Simulation summary

| crystal | system | theory | remark | result |
|---|---|---|---|---|
| Si(100)-(2×1), with one H on each dimer atom | reaction Si-H* + SiMe3(NMe2) → Si-NMe2* + SiHMe3 (ligand's swap with surface hydrogen), 1.18 nm² cell | rev-vdW-DF2//r2SCAN+rVV10 | not checked against measurements | adsorption energy before reaction (negative if bound) -0.45 eV; reaction energy (from the separated reactants to the separated products) -0.07 eV; reaction energy (from the separated reactants to the adsorbed products, before desorption) -0.35 eV; desorption energy of the gaseous product 0.28 eV |
| amorphous SiO2 with 4.1 Si-CH3 per nm² | etch step (*O)2Si(CH3)2 + HCl(g) → (*O)2SiCl(CH3) + CH4(g) (HCl replacing CH3), at the Si that starts bonded to O at 1.64, O at 1.65, C at 1.84 and C at 1.85 Å, whose 1.84 Å bond breaks, 1.45 nm² cell | HSE06-D3(BJ)//r2SCAN+rVV10 | not checked against measurements; one patch of a glass that a learned potential made; one site of one small amorphous model | adsorption energy before reaction (negative if bound) -0.33 eV |
| 4H-SiC(0001), with one OH on each top Si atom | reaction O-H* + MoO2Cl2 → O-MoO2Cl* + HCl (first ligand exchange), 0.98 nm² cell | HSE06-D3(BJ)//r2SCAN+rVV10 | not checked against measurements; on the hexagonally stacked one of this polytype's two terraces | adsorption energy before reaction (negative if bound) -0.52 eV; reaction energy (from the separated reactants to the separated products) -0.44 eV; reaction energy (from the separated reactants to the separated products, at the best site found) -0.52 eV; reaction energy (from the separated reactants to the adsorbed products, before desorption) -0.78 eV; desorption energy of the gaseous product 0.34 eV |
| otherwise hydrogen-covered Si0.25Ge0.75(001)-(2×1) surface | reaction SiH2Cl2(g) → SiH2Cl* + Cl* (dissociative adsorption) at the two atoms of one dimer (bare Si and bare Si), in-plane supercell area 2.51 nm² | HSE06-D3(BJ)//r2SCAN+rVV10 with a ωB97M-V cluster correction | not checked against measurements; one random arrangement of the alloy | adsorption energy before reaction (negative if bound) -0.58 eV; reaction energy (from the separated reactants to the product) -2.46 eV |
| H/Ge(111) at a coverage of one H on every top-layer Ge atom | etch step (*Ge)3GeF + HCl(g) → (*Ge)2GeClF + *GeH (HCl breaking the Ge-Ge back bond), A_cell = 1.25 nm² | r2SCAN+rVV10 | not checked against measurements | adsorption energy before reaction (negative if bound) -0.32 eV; reaction energy (from the separated reactants to the product) 0.12 eV |
| (10-14) surface of MgCl2 | ligand transfer Cl* + H(Me2amd) → Me2amd* + HCl (Me2amd = N,N'-dimethylacetamidinate), which hands Me2amd to a top Mg atom (originally bonded to 5 Cl), 1.56 nm² slab cell | RPBE//r2SCAN+rVV10 | not checked against measurements | adsorption energy before reaction (negative if bound) -0.57 eV; reaction energy (from the separated reactants to the adsorbed products, before desorption) 1.38 eV; reaction energy (from the separated reactants to the separated products, in the surface's lowest form found) 0.89 eV |
| (110)-oriented rutile TiO2 with a bare surface | etch step ClF3(g) → ClF2 (on 1 O) + F (on 1 Ti) (ClF3 breaking its Cl-F bond), 1.15 nm² slab cell | rev-vdW-DF2//r2SCAN+rVV10 | not checked against measurements; sensitive to the slab's thickness | adsorption energy before reaction (negative if bound) -0.75 eV; reaction energy (from the separated reactants to the product) -1.62 eV |
| clean a-HfO2 | etch step CH3F(g) → CH3 (on 1 O) + F (on 1 Hf) (CH3F breaking its C-F bond), 1.19 nm² slab cell | ωB97M-V//r2SCAN+rVV10 | not checked against measurements; one patch of a glass that a learned potential made | adsorption energy before reaction (negative if bound) -1.08 eV; reaction energy (from the separated reactants to the product) -1.96 eV |
| α-AlF3(01-12) with one extra AlF3 formula unit | ligand transfer F* + Al(CH3)3 → CH3* + AlF(CH3)2, which hands CH3 to the added Al atom (originally bonded to 5 F), 1.92 nm² slab cell | r2SCAN+rVV10 | not checked against measurements | adsorption energy before reaction (negative if bound) -1.96 eV; reaction energy (from the separated reactants to the separated products) -0.31 eV; reaction energy (from the separated reactants to the adsorbed products, before desorption) -2.48 eV; desorption energy of the gaseous product 2.17 eV |
| hydroxylated α-Al2O3(0001) with 15.3 bridging OH/nm² | reaction O-H* + AlCl3 → O-AlCl2* + HCl (first ligand exchange), in-plane supercell area 1.37 nm² | RPBE//r2SCAN+rVV10 | not checked against measurements | adsorption energy before reaction (negative if bound) -1.38 eV; reaction energy (from the separated reactants to the separated products) -0.73 eV; reaction energy (from the separated reactants to the separated products, at the best site found) -0.88 eV; reaction energy (from the separated reactants to the adsorbed products, before desorption) -0.94 eV; desorption energy of the gaseous product 0.21 eV |
| Si0.5Ge0.5(100)-(2×1), with one F on each dimer atom | etch step F2(g) → F (on its neighbour Si and a further Si) + F (on its neighbour Si), with the surface's Si-Si parted (the first reaction of F2 near the Ge-Si dimer bond of (*Si)2(*SiF)GeF), four-coordinate germanium site, initial bond distances 1.74 Å to fluorine and 2.40, 2.41 and 2.46 Å to silicon, 1.22 nm² cell | HSE06-D3(BJ)//r2SCAN+rVV10 with a ωB97M-V cluster correction | not checked against measurements; one random arrangement of the alloy | adsorption energy before reaction (negative if bound) -0.06 eV; reaction energy (from the separated reactants to the product) -6.43 eV |
| surface-fluorinated wurtzite ZnO(10-10), θ(F) = 11.9 nm⁻² | ligand transfer F* + SiCl2(CH3)2 → Cl* + SiFCl(CH3)2, which hands Cl to a top Zn atom (originally bonded to 4 F and 1 O), 1.34 nm² slab cell | r2SCAN+rVV10 | not checked against measurements; the surface is metastable, as it has a lower form | adsorption energy before reaction (negative if bound) -0.68 eV; reaction energy (from the separated reactants to the separated products) -1.01 eV; reaction energy (from the separated reactants to the adsorbed products, before desorption) -1.49 eV; desorption energy of the gaseous product 0.48 eV |
| clean GaN(0001) 2x2, Ga adatom model | reaction H2O(g) → OH* + H* (dissociative adsorption; OH goes to the Ga rest atom and H to the Ga adatom) at an adatom and the nearest rest atom (bare Ga and bare Ga), in-plane supercell area 1.05 nm² | rev-vdW-DF2//r2SCAN+rVV10 | not checked against measurements | adsorption energy before reaction (negative if bound) -1.14 eV; reaction energy (from the separated reactants to the product) -1.48 eV |
| hydroxylated m-ZrO2(-111) (4.5 bridging OH nm⁻²) | reaction O-H* + GaMe3 → O-GaMe2* + CH4 (first ligand exchange), in-plane supercell area 1.33 nm² | r2SCAN+rVV10 | not checked against measurements | adsorption energy before reaction (negative if bound) -1.37 eV; reaction energy (from the separated reactants to the separated products) -1.09 eV; reaction energy (from the separated reactants to the separated products, at the best site found) -1.99 eV; reaction energy (from the separated reactants to the adsorbed products, before desorption) -1.32 eV; desorption energy of the gaseous product 0.23 eV |
| bare surface of amorphous InGaZnO4 | reaction AlCl3 → AlCl2* + Cl* (dissociative adsorption), A_cell = 1.16 nm² | rev-vdW-DF2//r2SCAN+rVV10 | not checked against measurements; one patch of a glass that a learned potential made | adsorption energy before reaction (negative if bound) -3.43 eV; reaction energy (from the separated reactants to the product) -3.65 eV |
| AlN(10-10), with one NH2 on each top Al and one H on each top N | reaction N-H* + Hf(NMe2)4 → N-Hf(NMe2)3* + HNMe2 (first ligand exchange), 0.93 nm² cell | ωB97M-V//r2SCAN+rVV10 | not checked against measurements | adsorption energy before reaction (negative if bound) -1.17 eV; reaction energy (from the separated reactants to the separated products) -0.96 eV; reaction energy (from the separated reactants to the separated products, at the best site found) -1.04 eV; reaction energy (from the separated reactants to the adsorbed products, before desorption) -1.45 eV; desorption energy of the gaseous product 0.50 eV |
| hydroxylated (111) surface of bixbyite-type Y2O3, bearing 3.1 bridging OH groups per square nanometre | reaction O-H* + MoO2Cl2 → O-MoO2Cl* + HCl (first ligand exchange), in-plane supercell area 1.94 nm² | ωB97M-V//r2SCAN+rVV10 | not checked against measurements | adsorption energy before reaction (negative if bound) -2.90 eV; reaction energy (from the separated reactants to the separated products) -1.06 eV; reaction energy (from the separated reactants to the separated products, at the best site found) -1.36 eV; reaction energy (from the separated reactants to the adsorbed products, before desorption) -1.40 eV; desorption energy of the gaseous product 0.35 eV |
| β-Si3N4(0001) slab capped with 6.0 NH2/nm² and 6.0 NH/nm² | etch step (*N)2(*NH)SiF + PF5(g) → (*N)2SiF2···*NH(PF4) (PF5 adding across the Si-N back bond (to *NH)), A_cell = 1.50 nm² | RPBE//r2SCAN+rVV10 | not checked against measurements | adsorption energy before reaction (negative if bound) 0.25 eV |
| H-terminated Si(001)-(2×1) except at the reaction site | reaction Ge2H6(g) → GeH3* + GeH3* (dissociative adsorption; GeH3 goes to the Si atom and GeH3 to the P atom) at the two atoms of one dimer (bare Si and bare P), in-plane supercell area 2.36 nm² | rev-vdW-DF2//r2SCAN+rVV10 | not checked against measurements | adsorption energy before reaction (negative if bound) -0.41 eV; reaction energy (from the separated reactants to the product) -0.79 eV |
| clean GaAs(001)-β2(2×4) | reaction Ga(CH3)3(g) → Ga(CH3)2* + CH3* (dissociative adsorption; Ga(CH3)2 goes to the As atom and CH3 to the Ga atom) at a threefold atom at the trench's edge and the dimer atom that it bears (bare Ga and bare As), in-plane supercell area 2.55 nm² | ωB97M-V//r2SCAN+rVV10 | not checked against measurements | adsorption energy before reaction (negative if bound) -0.66 eV; reaction energy (from the separated reactants to the product) -1.56 eV |
| β-ZrF4(100) slab | ligand transfer F* + SiCl4 → Cl* + SiFCl3, which hands Cl to a top Zr atom (originally bonded to 6 F), 1.54 nm² slab cell | r2SCAN+rVV10 | not checked against measurements | adsorption energy before reaction (negative if bound) -0.56 eV; reaction energy (from the separated reactants to the adsorbed products, before desorption) -0.73 eV; reaction energy (from the separated reactants to the separated products, in the surface's lowest form found) -0.29 eV |
| clean AlAs(110) | reaction Al(CH3)3(g) → Al(CH3)2* + CH3* (dissociative adsorption; Al(CH3)2 goes to the As atom and CH3 to the Al atom) at two bonded surface atoms (bare Al and bare As), 1.36 nm² cell | HSE06-D3(BJ)//r2SCAN+rVV10 | not checked against measurements | adsorption energy before reaction (negative if bound) -1.82 eV; reaction energy (from the separated reactants to the product) -1.84 eV |
| H-passivated Si(001)-2×1, except at the reaction site, with a single subsurface As atom just below that site | reaction SiHCl3(g) → SiHCl2* + Cl* (dissociative adsorption) at the two atoms of one dimer (bare Si and bare Si), in-plane supercell area 2.36 nm² | HSE06-D3(BJ)//r2SCAN+rVV10 | not checked against measurements | adsorption energy before reaction (negative if bound) -0.57 eV; reaction energy (from the separated reactants to the product) -1.74 eV |
| HfF4(100) | ligand transfer F* + Al(CH3)3 → CH3* + AlF(CH3)2, which hands CH3 to a top Hf atom (originally bonded to 6 F), 1.52 nm² cell | RPBE//r2SCAN+rVV10 | not checked against measurements | adsorption energy before reaction (negative if bound) -0.16 eV; reaction energy (from the separated reactants to the separated products) 0.33 eV; reaction energy (from the separated reactants to the adsorbed products, before desorption) -0.29 eV; desorption energy of the gaseous product 0.61 eV |
| clean Ge(001)-(2×1) | reaction SiH4(g) → SiH3* + H* (dissociative adsorption; SiH3 goes to the Ge atom and H to the Ga atom) at the two atoms of one dimer (bare Ge and bare Ga), in-plane supercell area 2.56 nm² | rev-vdW-DF2//r2SCAN+rVV10 | not checked against measurements | adsorption energy before reaction (negative if bound) -0.25 eV; reaction energy (from the separated reactants to the product) -0.71 eV |
| bare Cu(111) | etch step SF6(g) → F (on 2 Cu) + F (on 3 Cu) + SF4 (on 1 Cu), where the SF4 is held only through its F, with no bond from its S to the surface (SF6 breaking its S-F bond), 0.88 nm² cell | rev-vdW-DF2//r2SCAN+rVV10 | not checked against measurements | adsorption energy before reaction (negative if bound) -0.17 eV; reaction energy (from the separated reactants to the product) -1.94 eV |